4H-carborundum, V_{C}-B_{C} associate, 4H polytype, charge 0, spin 1/2, on the quasi-cubic site of C and the quasi-cubic site of C, about C1 symmetry, nucleus: Si with 3 C at 1.86 to 1.92 Å, 3.01 Å from the atom with the most spin; DD-PBE0 on HSE06 geometries; net spin on the atom (in its Voronoi cell): 0.099 electrons
monoclinic HfO2 (P21/c), C on O's site next to interstitial F, charge 0, spin 1/2, on the O site with 3 Hf at a mean 2.08 Å, about C1 symmetry, nucleus: Hf with 7 O at 2.09 to 2.27 Å and 1 C at 2.21 Å, 2.21 Å from the atom with the most spin; DD-PBE0 on HSE06 geometries (remark: a lower, rearranged state exists); net spin on the atom (in its Voronoi cell): -0.012 electrons
elemental silicon, Os_{i} defect, charge +1, spin 1/2, about D2d symmetry, nucleus: Si with 4 Si at 2.35 Å, 5.95 Å from the atom with the most spin, mean of 4 alike; DD-PBE0 on HSE06 geometries (remark: sensitive to the k-mesh); net spin on the atom (in its Voronoi cell): 0.008 electrons
zinc-blende SiGe, Cu_{i} defect, an ordered alloy, charge 0, spin 1/2, about Td symmetry, nucleus: Si with 4 Ge at 2.40 Å, 4.61 Å from the atom with the most spin, mean of 12 alike; DD-PBE0 on HSE06 geometries (remark: probably depends on the cell's size); net spin on the atom (in its Voronoi cell): 0.012 electrons
α-quartz silicon(IV) oxide (P3221), Cu_{Si} defect, charge -2, spin 1/2, about C2 symmetry, nucleus: Si with 4 O at 1.56 to 1.65 Å, 3.12 Å from the atom with the most spin, mean of 2 alike; DD-PBE0 on HSE06 geometries; net spin on the atom (in its Voronoi cell): 0.002 electrons
β-Si3N4 (P63/m), interstitial Pt, charge +1, spin 1/2, about Ci symmetry, nucleus: Si with 4 N at 1.71 to 1.77 Å, 2.8 Å from the atom with the most spin, mean of 2 alike; DD-PBE0 on HSE06 geometries; net spin on the atom (in its Voronoi cell): -0.002 electrons